First-principles data

RbCuBr$_3$ [I4/mmm] | r2SCAN+rVV10 | bulk modulus 21 GPa